Relaxed structures from a DFT study of Re on W's site next to interstitial H in WSe2 (P63/mmc); 2H polytype, at the measured lattice

They can include metastable forms, forms that only their symmetry keeps from distorting, and reference structures, such as a clean host or a free molecule. Many lattices were held, and may come from another functional. Learned potentials proposed many of the starting structures, and made any amorphous part.

A supercell with the defect (1 H, 1 Re, 80 Se and 39 W atoms), relaxed in r2SCAN:
121
Lattice="6.564 -11.3692 0 3.282 0 12.96 -11.487 -8.5269 0" pbc="T T T"
Se -4.929 -16.247 1.524
Se -1.658 -16.104 1.547
Se -4.923 -10.293 1.463
Se -6.474 -13.266 1.638
Se -3.381 -13.253 1.64
Se -0.051 -13.256 1.569
Se 3.259 -13.274 1.57
Se 4.899 -10.474 1.568
Se -8.175 -10.431 1.573
Se -1.67 -10.408 1.575
Se 1.619 -10.432 1.575
Se -9.834 -7.624 1.565
Se 0.006 -7.575 1.574
Se 3.283 -7.603 1.552
Se -6.577 -7.548 1.576
Se -3.28 -7.536 1.576
Se -4.943 -4.714 1.572
Se -1.633 -4.726 1.569
Se 1.679 -4.745 1.571
Se 0.01 -1.916 1.574
W -4.928 -18.087 3.24
W -1.662 -17.988 3.24
W -6.534 -15.287 3.24
W -3.325 -15.275 3.24
W -0.04 -15.148 3.24
H -4.931 -14.447 3.239
W 4.913 -12.351 3.24
W -8.173 -12.323 3.24
W -1.678 -12.303 3.24
W 1.61 -12.329 3.24
Re -4.93 -11.967 3.24
W -9.827 -9.498 3.24
W -6.51 -9.452 3.241
W -0.017 -9.467 3.241
W 3.273 -9.493 3.24
W -3.34 -9.439 3.24
W -4.933 -6.599 3.24
W -1.627 -6.609 3.241
W 1.667 -6.641 3.24
W -3.289 -3.786 3.24
W 0.021 -3.804 3.241
Se -6.474 -13.266 4.842
Se -3.379 -13.253 4.84
Se -3.269 -18.993 4.914
Se -1.658 -16.104 4.933
Se -0.05 -13.255 4.912
Se 3.259 -13.273 4.911
Se 4.9 -10.473 4.912
Se -8.175 -10.432 4.907
Se -1.67 -10.408 4.906
Se 1.62 -10.432 4.905
Se 0.007 -7.574 4.907
Se 3.283 -7.603 4.928
Se -6.576 -7.548 4.905
Se -3.279 -7.536 4.904
Se -4.943 -4.713 4.908
Se -1.633 -4.725 4.912
Se 1.68 -4.745 4.91
Se 0.011 -1.916 4.907
Se -4.928 -16.247 4.956
Se -4.922 -10.293 5.018
Se -4.921 -12.315 8.049
Se -1.643 -12.314 8.047
Se 1.64 -12.317 8.05
Se 0.001 -9.474 8.049
Se -1.639 -6.63 8.049
Se 1.644 -6.632 8.049
Se 3.288 -3.791 8.049
Se -1.641 -18.003 8.053
Se -3.282 -15.157 8.051
Se -0.001 -15.158 8.052
Se 3.282 -15.159 8.052
Se 4.923 -12.32 8.053
Se -6.565 -9.473 8.052
Se -3.278 -9.47 8.052
Se 3.283 -9.477 8.051
Se 6.564 -9.48 8.054
Se -4.923 -6.63 8.05
Se 4.926 -6.631 8.051
Se 0.002 -3.791 8.051
Se 1.642 -0.951 8.052
W -1.642 -16.107 9.72
W 1.64 -16.105 9.721
W -3.281 -13.261 9.719
W -0.003 -13.261 9.718
W 3.28 -13.264 9.721
W -4.922 -10.422 9.717
W -1.639 -10.42 9.72
W 1.642 -10.422 9.718
W 4.922 -10.425 9.721
W 8.205 -10.427 9.721
W -6.562 -7.58 9.72
W -3.281 -7.576 9.718
W 0.002 -7.578 9.717
W 3.284 -7.581 9.718
W 6.566 -7.582 9.72
W -1.64 -4.737 9.719
W 1.645 -4.738 9.718
W 4.928 -4.737 9.72
W 0.001 -1.897 9.721
W 3.284 -1.898 9.721
Se -1.641 -18.006 11.387
Se -3.281 -15.157 11.389
Se -0.002 -15.155 11.388
Se 3.282 -15.158 11.388
Se -4.918 -12.315 11.391
Se -1.64 -12.313 11.389
Se 1.637 -12.315 11.39
Se 4.922 -12.319 11.391
Se -6.561 -9.477 11.389
Se -3.283 -9.47 11.385
Se 0.004 -9.47 11.385
Se 3.282 -9.475 11.389
Se 6.565 -9.478 11.389
Se -4.922 -6.631 11.388
Se -1.638 -6.63 11.388
Se 1.644 -6.632 11.387
Se 4.926 -6.633 11.388
Se 0.003 -3.792 11.389
Se 3.286 -3.793 11.389
Se 1.642 -0.952 11.391
